Within HSE06, Ba3ZrHf2O9 (space group P-3m1) is found to have a computed energy gap of 5.03 eV.

Within GFN1-xTB (tight binding), ZrPtSe4 (space group No. 164) (-3% uniaxial strain along [11-20], other dimensions held) (remark: doubtful: it relaxed to a cell whose proportions differ from the given one's by over 8%) is found to have a computed energy gap of 0.00 eV.

Within r²SCAN+D3(BJ), ZnO (space group P42/mnm) is found to have a computed energy gap of 1.18 eV. As measured, ZnO (phase not stated) has a band gap of 3.4 eV (Zn-excess phosphor).

Within PW91, NiRu (space group No. 221) (at 1.5 GPa) is found to have a computed energy gap of 0.00 eV.